Simulation summary

(0001)-oriented wurtzite AlN between short-circuited (110)-oriented IrAl electrodes, 8 cation planes thick, CsCl-type IrAl strained to fit the film, abrupt single-domain model, polarized from bottom to top, with one N moved from the film's outermost layer into the electrode at the top interface, one per 83 Å², neutral cell | r2SCAN+rVV10 (remark: not checked against measurements; the electrode is strained by up to 5.8%) | energy to move that N into the electrode: 4.54 eV | number of electrons that the defect gives the bottom electrode's own atoms (Bader): -0.22 | number of electrons that the defect gives the top electrode's own atoms (Bader): -0.57 | Bader charge of the moved N: -1.88 e | depth of the moved N past the electrode's first metal plane: 1.81 Å
a shorted capacitor of wurtzite AlN (0001) between Al(111) electrodes, 8 cation planes thick, fcc Al strained to fit the film, abrupt single-domain model, polarized from bottom to top, with one N moved from the film's outermost layer into the electrode at the bottom interface, one per 58 Å², neutral cell | PBEsol with a finer k-mesh on r2SCAN+rVV10 geometries (remark: not checked against measurements; an electrode reconstructed) | energy to move that N into the electrode: 1.49 eV
short-circuited W(110)/wurtzite AlN(0001)/W(110) capacitor, 8 cation planes thick, bcc W strained to fit the film, abrupt single-domain model, polarized from bottom to top, with one N moved from the film's outermost layer into the electrode at the bottom interface, one per 42 Å², neutral cell | r2SCAN+rVV10 (remark: not checked against measurements) | energy to move that N into the electrode: 3.74 eV | number of electrons that the defect gives the bottom electrode's own atoms (Bader): -0.55 | number of electrons that the defect gives the top electrode's own atoms (Bader): -0.05 | Bader charge of the moved N: -1.46 e | depth of the moved N past the electrode's first metal plane: 1.07 Å
(0001)-oriented wurtzite AlN between short-circuited (110)-oriented MoSi2 electrodes, 8 cation planes thick, tetragonal MoSi2 strained to fit the film, abrupt single-domain model, polarized from bottom to top, with one N moved from the film's outermost layer into the electrode at the bottom interface, one per 75 Å², neutral cell | r2SCAN+rVV10 (remark: not checked against measurements; an electrode reconstructed) | energy to move that N into the electrode: 3.60 eV | number of electrons that the defect gives the bottom electrode's own atoms (Bader): 0.04 | number of electrons that the defect gives the top electrode's own atoms (Bader): 0.05 | Bader charge of the moved N: -1.81 e | depth of the moved N past the electrode's first metal plane: 0.66 Å
a shorted capacitor of wurtzite AlN (0001) between Mo(110) electrodes, 8 cation planes thick, bcc Mo strained to fit the film, abrupt single-domain model, polarized from bottom to top, with one N moved from the film's outermost layer into the electrode at the top interface, one per 42 Å², neutral cell | LDA on r2SCAN+rVV10 geometries (remark: not checked against measurements) | energy to move that N into the electrode: 2.44 eV
(0001)-oriented wurtzite AlN between short-circuited oxygen-terminated IrO2(101) electrodes, 8 cation planes thick, rutile IrO2 strained to fit the film, single domain, polarized from bottom to top, with one N moved from the film's outermost layer into the electrode at the top interface, one per 50 Å², neutral cell | spin-polarized r2SCAN+rVV10 on geometries relaxed without spin (remark: not checked against measurements; an electrode reconstructed; the vacancy moved or changed its form; the defect is spread over several sites) | energy to move that N into the electrode: -0.44 eV